r2SCAN+rVV10 run on Bi2ICl [C2/m] finished: density-of-states mass of the electrons = 0.23 mₑ, electron mass in the lightest direction = 0.18 mₑ, electron mass in the heaviest direction = 0.44 mₑ, electrons' distance to the next band at their edge = 0.35 eV, density-of-states mass of the holes = 0.45 mₑ, hole mass in the lightest direction = 0.22 mₑ
r2SCAN+rVV10 run on alpha-MnS [Fm-3m] finished: density-of-states mass of the electrons = 4.27 mₑ, electron mass in the lightest direction = 1.51 mₑ, electron mass in the heaviest direction = 1.51 mₑ, electrons' distance to the next band at their edge = 0.90 eV, density-of-states mass of the holes = 0.87 mₑ, hole mass in the lightest direction = 0.43 mₑ
r2SCAN meta-GGA run on tetragonal Cd5Te4I2 [#115] finished: density-of-states mass of the electrons = 0.15 mₑ, electron mass in the lightest direction = 0.14 mₑ, electron mass in the heaviest direction = 0.18 mₑ, electrons' distance to the next band at their edge = 1.26 eV, density-of-states mass of the holes = 1.74 mₑ, hole mass in the lightest direction = 0.61 mₑ
r2SCAN+D4 run on rhombohedral Li3BiSeBr4 [#160] finished: density-of-states mass of the electrons = 0.71 mₑ, electrons' least distance to the next band, among the states near their edge = 1.20 eV, electron mass in the lightest direction = 0.28 mₑ, electron mass in the heaviest direction = 48.36 mₑ, electrons' distance to the next band at their edge = 1.30 eV, density-of-states mass of the holes = 4.30 mₑ
r2SCAN+rVV10 run on rhombohedral BaSnTe2 [#166] finished: density-of-states mass of the electrons = 0.36 mₑ, electron mass in the lightest direction = 0.21 mₑ, electron mass in the heaviest direction = 1.42 mₑ, electrons' distance to the next band at their edge = 0.43 eV, density-of-states mass of the holes = 0.80 mₑ, hole mass in the lightest direction = 0.49 mₑ
r2SCAN meta-GGA run on wurtzite-stannite Cu2CdGeS4 finished: density-of-states mass of the electrons = 0.16 mₑ, electron mass in the lightest direction = 0.16 mₑ, electron mass in the heaviest direction = 0.18 mₑ, electrons' distance to the next band at their edge = 0.73 eV, density-of-states mass of the holes = 1.24 mₑ, hole mass in the lightest direction = 0.54 mₑ
r2SCAN+rVV10 run on GaSe [C2/m] finished: density-of-states mass of the electrons = 0.31 mₑ, electron mass in the lightest direction = 0.22 mₑ, electron mass in the heaviest direction = 0.43 mₑ, electrons' distance to the next band at their edge = 0.63 eV, density-of-states mass of the holes = 0.60 mₑ, hole mass in the lightest direction = 0.14 mₑ [experiment: GaSe (phase not stated): electron mass 0.17 m_e (in the basal plane, direct-gap conduction band minimum), hole mass 0.5 m_e (density-of-states, approximate value, p-type, Hall constant)]
r2SCAN meta-GGA run on orthorhombic Sr3SnS4 [#42] finished: density-of-states mass of the electrons = 0.96 mₑ, electron mass in the lightest direction = 0.23 mₑ, electron mass in the heaviest direction = 3.71 mₑ, electrons' distance to the next band at their edge = 0.34 eV, density-of-states mass of the holes = 0.75 mₑ, hole mass in the lightest direction = 0.22 mₑ
r2SCAN+rVV10 run on rhombohedral SrSb2S4 [#166] finished: density-of-states mass of the electrons = 0.78 mₑ, electron mass in the lightest direction = 0.22 mₑ, electrons' distance to the next band at their edge = 0.36 eV, density-of-states mass of the holes = 1.76 mₑ, hole mass in the lightest direction = 1.51 mₑ, hole mass in the heaviest direction = 2.53 mₑ
r2SCAN+rVV10 run on K3CuAu2Bi2 [C2/m] finished: density-of-states mass of the electrons = 0.41 mₑ, electron mass in the lightest direction = 0.15 mₑ, electron mass in the heaviest direction = 3.87 mₑ, electrons' distance to the next band at their edge = 0.92 eV, density-of-states mass of the holes = 0.68 mₑ, hole mass in the lightest direction = 0.23 mₑ
r2SCAN+D4 run on cubic AgBiS2 [#227] finished: density-of-states mass of the electrons = 1.11 mₑ, electrons' least distance to the next band, among the states near their edge = 0.09 eV, electron mass in the lightest direction = 0.28 mₑ, electron mass in the heaviest direction = 0.28 mₑ, electrons' distance to the next band at their edge = 0.24 eV, density-of-states mass of the holes = 2.66 mₑ
r2SCAN+rVV10 run on rhombohedral Ge3Ir2Te3 [#148] finished: density-of-states mass of the electrons = 0.54 mₑ, electron mass in the lightest direction = 0.28 mₑ, electron mass in the heaviest direction = 0.41 mₑ, electrons' distance to the next band at their edge = 0.00 eV, density-of-states mass of the holes = 0.10 mₑ, hole mass in the lightest direction = 0.11 mₑ
r2SCAN meta-GGA run on orthorhombic SbSeI [#62] finished: density-of-states mass of the electrons = 0.98 mₑ, electron mass in the lightest direction = 0.21 mₑ, electron mass in the heaviest direction = 0.84 mₑ, electrons' distance to the next band at their edge = 0.16 eV, density-of-states mass of the holes = 2.97 mₑ, hole mass in the lightest direction = 0.77 mₑ
r2SCAN+rVV10 run on cubic Cs2AgSbBr6 finished: density-of-states mass of the electrons = 0.71 mₑ, electron mass in the lightest direction = 0.28 mₑ, electron mass in the heaviest direction = 0.28 mₑ, electrons' distance to the next band at their edge = 2.39 eV, density-of-states mass of the holes = 1.01 mₑ, hole mass in the lightest direction = 0.36 mₑ
r2SCAN+D4 run on rhombohedral Li2BiSeBr3 [#160] finished: density-of-states mass of the electrons = 0.66 mₑ, electrons' least distance to the next band, among the states near their edge = 1.18 eV, electron mass in the lightest direction = 0.26 mₑ, electron mass in the heaviest direction = 16.4 mₑ, electrons' distance to the next band at their edge = 1.28 eV, density-of-states mass of the holes = 6.68 mₑ
r2SCAN+D4 run on 2H-LiNbS2 finished: density-of-states mass of the electrons = 2.01 mₑ, electrons' least distance to the next band, among the states near their edge = 0.45 eV, electron mass in the lightest direction = 0.49 mₑ, electron mass in the heaviest direction = 0.71 mₑ, electrons' distance to the next band at their edge = 0.73 eV, density-of-states mass of the holes = 0.57 mₑ